First-principles data

Calculations on Co4Ta2Si3Ge [Amm2] (on the lattice of Co4V2Si3Ge) with OFR2 yield an electronic DOS in a window of about ±0.2 eV centered on the Fermi energy of 0.505 states/eV per atom. Calculations on Mn$_2$CoIn [F$\bar{4}$3m] (ε$_{biax}$ = +1.2% in the (001) plane) with PBEsol (remark: doubtful) yield an electronic DOS in a window of about ±0.2 eV centered on the Fermi energy of 0.612 states/eV per atom, a Fermi velocity averaged over the Fermi surface of 1.752 10⁵ m/s, a spin polarization P close to the Fermi level of 8.54 %, a largest local spin magnetic moment μ$_{spin}$ of 3.113 μB, an energy relative to the unstrained structure of 1.705 meV/atom and a mean in-plane stress (negative in compression) of 1.575 GPa.